ωB97X-D3(BJ) run on gaseous MoH6⁺, doublet, rearranged, cation of: molybdenum hexahydride finished: Hirshfeld charge on Mo = 0.76 e, least positive Hirshfeld charge at a single H center = 0.04 e, maximum Hirshfeld atomic charge q_max(H) = 0.05 e, Hirshfeld ρ_s(Mo) = 0.94, lowest Hirshfeld spin population on a single H atom = 0.01, max. Hirshfeld spin on any one H atom = 0.02
ωB97X-D3(BJ) run on gaseous Mo(NMe2)2⁻, quartet, anion of: bis(dimethylamido)molybdenum finished: Hirshfeld charge on Mo = -0.07 e, Hirshfeld charge per dimethylamido ligand = -0.47 e, Hirshfeld ρ_s(Mo) = 2.90, Hirshfeld spin population per dimethylamido ligand = 0.05
ωB97X-D3(BJ) run on gaseous MoCl3(NCMe)2⁻, quintet, in loosely held pieces, anion of: bis(acetonitrile)trichloromolybdenum finished: Hirshfeld charge on Mo = 0.28 e, q_Hirshfeld per Cl atom = -0.44 e, Hirshfeld ρ_s(Mo) = 3.42, Hirshfeld N_α − N_β for each Cl atom = 0.12
ωB97X-D3(BJ) run on gaseous MoCp(NH2)2⁺, triplet, cation of: diamido(cyclopentadienyl)molybdenum (remark: a ground state's spin is unsure) finished: Hirshfeld charge on Mo = 0.76 e, net Hirshfeld charge on the C₅H₅ ligand = 0.26 e, partial charge carried by each NH₂ moiety in the Hirshfeld scheme = -0.01 e, Hirshfeld ρ_s(Mo) = 1.82, Hirshfeld spin population of the cyclopentadienyl (Cp) group = 0.10, Hirshfeld spin population on each NH2 ligand = 0.04
ωB97X-D3(BJ) run on gaseous Mo(CO)5(PMe3), name: pentacarbonyl(trimethylphosphine)molybdenum finished: Hirshfeld charge on Mo = 0.13 e, lowest CO ligand charge (Hirshfeld) = -0.09 e, most positive stockholder (Hirshfeld) charge on a single carbon monoxide ligand = -0.07 e, Hirshfeld charge on the trimethylphosphine ligand = 0.23 e
ωB97X-D3(BJ) run on gaseous MoHCl4⁻, triplet, anion of: tetrachlorohydridomolybdenum finished: Hirshfeld charge on Mo = 0.45 e, Hirshfeld charge on H = -0.11 e, least positive Hirshfeld charge at a single Cl center = -0.40 e, maximum Hirshfeld atomic charge q_max(Cl) = -0.27 e, Hirshfeld ρ_s(Mo) = 1.66, Hirshfeld ρ_s(H) = -0.01
ωB97X-D3(BJ) run on gaseous MoO2(OH)2⁺, doublet, cation of: dihydroxodioxomolybdenum finished: Hirshfeld charge on Mo = 1.22 e, lowest Hirshfeld charge of any monatomic O ligand on the Mo centre = -0.16 e, maximum Hirshfeld charge q of an individual terminal O on the central Mo atom = -0.07 e, Hirshfeld partial charge of each hydroxide ligand = 0.01 e, Hirshfeld ρ_s(Mo) = -0.07, lowest Hirshfeld atomic spin population of any monatomic O ligand on the central Mo = 0.18
ωB97X-D3(BJ) run on gaseous MoMeCl2⁻, quintet, anion of: dichloro(methyl)molybdenum finished: Hirshfeld charge on Mo = 0.26 e, total Hirshfeld charge of the methyl group = -0.33 e, q_Hirshfeld per Cl atom = -0.47 e, Hirshfeld ρ_s(Mo) = 3.63, Hirshfeld spin population of the methyl group = 0.10, Hirshfeld N_α − N_β for each Cl atom = 0.14
ωB97X-D3(BJ) run on gaseous MoCl5(OH), name: pentachloro(hydroxo)molybdenum finished: Hirshfeld charge on Mo = 0.78 e, least positive Hirshfeld charge at a single Cl center = -0.21 e, maximum Hirshfeld atomic charge q_max(Cl) = -0.12 e, q_Hirshfeld(OH) = -0.04 e
ωB97X-D3(BJ) run on gaseous Mo(NCMe)2⁺, sextet, cation of: bis(acetonitrile)molybdenum finished: Hirshfeld charge on Mo = 0.45 e, Hirshfeld charge on each acetonitrile ligand = 0.27 e, Hirshfeld ρ_s(Mo) = 4.65, Hirshfeld spin population on each acetonitrile ligand = 0.18
ωB97X-D3(BJ) run on gaseous MoO2(OiPr), name: isopropoxodioxomolybdenum finished: Hirshfeld charge on Mo = 0.86 e, Hirshfeld charge on each terminal O atom bonded to the central Mo = -0.38 e, Hirshfeld charge q(OiPr) = -0.10 e, Hirshfeld ρ_s(Mo) = 0.93, Hirshfeld ρ_s per terminal O at the central Mo = 0.02, integrated Hirshfeld spin density on the isopropoxy group = 0.01
ωB97X-D3(BJ) run on gaseous MoOBr, name: bromooxomolybdenum finished: Hirshfeld charge on Mo = 0.57 e, Hirshfeld charge on O = -0.34 e, Hirshfeld charge on Br = -0.23 e, Hirshfeld ρ_s(Mo) = 2.92, Hirshfeld ρ_s(O) = 0.01, Hirshfeld ρ_s(Br) = 0.07
ωB97X-D3(BJ) run on gaseous MoMeCl4, name: tetrachloro(methyl)molybdenum finished: Hirshfeld charge on Mo = 0.66 e, total Hirshfeld charge of the methyl group = -0.06 e, least positive Hirshfeld charge at a single Cl center = -0.18 e, maximum Hirshfeld atomic charge q_max(Cl) = -0.09 e, Hirshfeld ρ_s(Mo) = 0.81, Hirshfeld spin population of the methyl group = -0.01
ωB97X-D3(BJ) run on gaseous MoMeCl, name: chloro(methyl)molybdenum finished: Hirshfeld charge on Mo = 0.47 e, total Hirshfeld charge of the methyl group = -0.18 e, Hirshfeld charge on Cl = -0.28 e, Hirshfeld ρ_s(Mo) = 3.79, Hirshfeld spin population of the methyl group = 0.08, Hirshfeld ρ_s(Cl) = 0.13
ωB97X-D3(BJ) run on gaseous Mo(cod)(CO)3⁺, doublet, cation of: tricarbonyl(1,5-cyclooctadiene)molybdenum finished: Hirshfeld charge on Mo = 0.38 e, Hirshfeld charge on the 1,5-cyclooctadiene ligand = 0.49 e, lowest CO ligand charge (Hirshfeld) = -0.04 e, most positive stockholder (Hirshfeld) charge on a single carbon monoxide ligand = 0.08 e, Hirshfeld ρ_s(Mo) = 0.71, Hirshfeld spin population on the 1,5-cyclooctadiene ligand = 0.08
ωB97X-D3(BJ) run on gaseous MoCl2Br2⁻, quartet, anion of: dibromodichloromolybdenum finished: Hirshfeld charge on Mo = 0.40 e, q_Hirshfeld per Cl atom = -0.32 e, q_Hirshfeld per Br atom = -0.39 e, Hirshfeld ρ_s(Mo) = 2.47, Hirshfeld N_α − N_β for each Cl atom = 0.12, Hirshfeld N_α − N_β for each Br atom = 0.14
ωB97X-D3(BJ) run on gaseous Mo(PF3)2, name: bis(trifluorophosphine)molybdenum (remark: a ground state's spin is unsure) finished: Hirshfeld charge on Mo = 0.28 e, Hirshfeld charge on each trifluorophosphine ligand = -0.15 e, Hirshfeld ρ_s(Mo) = 1.82, Hirshfeld spin population on each trifluorophosphine ligand = 0.10
ωB97X-D3(BJ) run on gaseous MoBr2⁻, sextet, anion of: molybdenum dibromide finished: Hirshfeld charge on Mo = 0.00 e, q_Hirshfeld per Br atom = -0.50 e, Hirshfeld ρ_s(Mo) = 4.69, Hirshfeld N_α − N_β for each Br atom = 0.15
ωB97X-D3(BJ) run on gaseous MoO2Cl(OH)⁺, doublet, cation of: chloro(hydroxo)dioxomolybdenum finished: Hirshfeld charge on Mo = 1.12 e, lowest Hirshfeld charge of any monatomic O ligand on the Mo centre = -0.14 e, maximum Hirshfeld charge q of an individual terminal O on the central Mo atom = -0.05 e, Hirshfeld charge on Cl = 0.04 e, q_Hirshfeld(OH) = 0.03 e, Hirshfeld ρ_s(Mo) = -0.09
ωB97X-D3(BJ) run on gaseous MoO(NMe2)2⁺, doublet, cation of: bis(dimethylamido)oxomolybdenum finished: Hirshfeld charge on Mo = 0.89 e, Hirshfeld charge on O = -0.28 e, Hirshfeld charge per dimethylamido ligand = 0.20 e, Hirshfeld ρ_s(Mo) = 1.03, Hirshfeld ρ_s(O) = 0.00, Hirshfeld spin population per dimethylamido ligand = -0.01
ωB97X-D3(BJ) run on gaseous Mo(CO)3(NH3)⁻, doublet, anion of: amminetricarbonylmolybdenum finished: Hirshfeld charge on Mo = -0.09 e, lowest CO ligand charge (Hirshfeld) = -0.32 e, most positive stockholder (Hirshfeld) charge on a single carbon monoxide ligand = -0.31 e, net Hirshfeld charge on coordinated NH₃ = 0.05 e, Hirshfeld ρ_s(Mo) = 0.68, min. Hirshfeld spin on one CO ligand = 0.01
ωB97X-D3(BJ) run on gaseous MoFCl3⁻, quartet, anion of: trichlorofluoromolybdenum finished: Hirshfeld charge on Mo = 0.48 e, Hirshfeld charge on F = -0.32 e, least positive Hirshfeld charge at a single Cl center = -0.41 e, maximum Hirshfeld atomic charge q_max(Cl) = -0.33 e, Hirshfeld ρ_s(Mo) = 2.52, Hirshfeld ρ_s(F) = 0.10
ωB97X-D3(BJ) run on gaseous MoO(OH)⁻, triplet, anion of: hydroxooxomolybdenum finished: Hirshfeld charge on Mo = -0.15 e, Hirshfeld charge on the terminal O atom bonded to the central Mo = -0.51 e, q_Hirshfeld(OH) = -0.34 e, Hirshfeld ρ_s(Mo) = 2.02, Hirshfeld N_α − N_β for the terminal O on the central Mo = -0.04, OH ligand Hirshfeld spin population = 0.02
ωB97X-D3(BJ) run on gaseous MoCl2Br3⁻, triplet, anion of: tribromodichloromolybdenum finished: Hirshfeld charge on Mo = 0.46 e, q_Hirshfeld per Cl atom = -0.23 e, least positive Hirshfeld charge at a single Br center = -0.38 e, maximum Hirshfeld atomic charge q_max(Br) = -0.23 e, Hirshfeld ρ_s(Mo) = 1.65, Hirshfeld N_α − N_β for each Cl atom = 0.05